DFT results

HSE06 on r²SCAN+rVV10 geometries run on slab model of the monoclinic ZrO2 (011) surface (P21/c, free-standing, 8 cation layers), each face with 3 O exchanged for NH per 38 Å² (remark: not checked against measurements; sensitive to the arrangement of H; the k-mesh can miss a band edge) finished: E_vac − E_CBM(bulk) averaged over both faces = 1.03 eV
r²SCAN run on amorphous InGaZnO4 of low density (5.53 g/cm³), O atom (bonded to 1 In, 1 Ga and 2 Zn; 2.44 Å from the defect) at an O vacancy holding two H (charge 0; as two H on metals; the missing O was bonded to 2 In, 1 Ga and 1 Zn; nearest metals Ga at 1.7 Å, Zn at 2.1 Å, In at 2.5 Å, In at 2.8 Å and Ga at 2.9 Å) (remark: such values missed their lab check; a learned potential made the glass) finished: ¹⁷O quadrupolar coupling constant C_Q = -3.19 MHz, asymmetry ηQ of the quadrupole coupling tensor = 0.89
optB88-vdW//rev-vdW-DF2 run on conversion of surface-bound Al(CH3)3 and MoO2Cl2 into surface-bound Al(CH3)3Cl and MoO2Cl on Mo(110) (remark: the same calculation in rev-vdW-DF2 missed its lab check; only an estimate, as no saddle converged) finished: activation barrier with respect to the separately adsorbed reactants = 0.91 eV
HSE06 run on zinc telluride, Cr interstitial defect (remark: a lower state may be missing; the guest may have taken a host atom's site; spin-orbit coupling matters here, and is left out; less sure for a partly filled d or f shell; this method missed its lab check) finished: (+1/0) thermodynamic transition level above the valence band edge = 1.87 eV, (+1/0) thermodynamic transition level below the conduction band edge = 0.45 eV
ωB97M(2)//PBE0-D3(BJ) run on gas-phase reaction Fe(iPr-fmd)2 → Fe(iPr-fmd) + iPr-fmd, iPr-fmd: N,N'-diisopropylformamidinato (remark: not checked against measurements; a ground state's spin is unsure) finished: bond dissociation enthalpy, ΔH_298 = 430.6 kJ/mol
r²SCAN+rVV10 run on SiH4 on the InP(100) 2×2 reconstruction, P-dimer terminated, one H per dimer, associative (non-dissociative) adsorption at 0.72 nm⁻² (remark: not checked against measurements) finished: adsorption energy E_ads (negative = exothermic) = -0.29 eV
PBE0-D4//rev-vdW-DF2 run on solid Ru(C18H24) (C18H24 has SMILES CC(C)C(c1ccc[cH-]1)C([c-]1cccc1)C(C)C), crystallizing as discrete molecules in P21, with Z = 2 for the primitive cell (remark: the same calculation in rev-vdW-DF2 missed its lab check on differences between like compounds) finished: static energy of sublimation ΔE_sub, phonons and molecular vibrations excluded = 105.2 kJ/mol, enthalpy of sublimation at 298 K, estimated as the static sublimation energy minus 2RT = 100.2 kJ/mol, DFT-D4 dispersion term in the electronic sublimation energy = 115.5 kJ/mol
ωB97M-V//ωB97X-D3(BJ) run on the gas-phase dissociation CoH(CO)4 → Co(CO)4 + H (remark: not checked against measurements; the double hybrid and the other functionals disagree) finished: BDE(0 K) = 2.50 eV
optB88-vdW//rev-vdW-DF2 run on AlB2-type VB2 in P6/mmm (remark: not checked against measurements) finished: heat of formation = -0.71 eV/atom [experimental value: formation enthalpy = -48.7 kcal/mol (298 K)]
r²SCAN+rVV10 run on pristine W(110), reaction Mo(NtBu)2(NMe2)2 → Mo(NtBu)(NMe2)2* + NtBu* (Mo(NtBu)2(NMe2)2 = bis(tert-butylimido)bis(dimethylamido)molybdenum) at a full inhibitor layer of butanal (bound by butanal → C4H7O* + ½ H2; 4.0 per nm²), less one molecule per cell,, simulation cell cross-section 1.48 nm² (remark: an unconfirmed saddle; its electronic state is in doubt) finished: Bader atomic charge of the Mo atom taking part in the reaction, at the transition state = 2.06 e, Bader atomic charge of the N atom taking part in the reaction, at the transition state = -1.20 e
rev-vdW-DF2 on r²SCAN+rVV10 geometries run on Pb adatom on free-standing 1L 1H-MoS2 with a V_Mo + 3V_S defect complex of adjacent sites, cut from the upper face (remark: not checked against measurements; leaving the opening costs more) finished: energy barrier for penetration through the sheet from above, measured from the landing site = 1.55 eV, energy barrier for penetration through the sheet from below, measured from the landing site = 1.70 eV
PBEsol run on HfO2:Ce (6.25 cat%) in the monoclinic P21/c phase, cell and ions relaxed to zero stress, single Hf30Ce2O64 SQS cell (remark: not checked against measurements) finished: ⟨ε∞⟩ = 5.11